DFT results

* TiGe (No. 198), on the lattice of CrGe: PBEsol avg. NN distance rNN 2.470 Å, Ti-site bond length averaged over the 13 nearest neighbours 2.691 Å
* WAlSe2S2 (Cmmm): optB88-vdW cell volume per atom 20.9 A^3/atom
* InNaRb2F6 (No. 87): HSE06 formation energy -2.86 eV atom⁻¹
* H2InF5 (No. 1): r2SCAN+D3(BJ) calculated band gap 5.53 eV